Calculated properties

r²SCAN+rVV10 with HSE06 band edges gives substitutional Pd on the B site in h-BN in P6_3/mmc (under the most favourable growth conditions for the dopant, Δμ_Pd = 0 eV and Δμ_B = -1.77 eV relative to the elemental phases) (remark: not converged with the cell's size; an unsure finite-size correction; not checked against measurements) a defect formation energy of the -3 charge state for EF at the valence band edge of 19.35 eV.
ωB97M-V//ωB97X-D3(BJ) predicts that the gas-phase dissociative electron attachment e⁻ + InCpCl2 → InCl2⁻ + Cp (remark: not checked against measurements) has a thermochemical threshold at 0 K of -1.12 eV.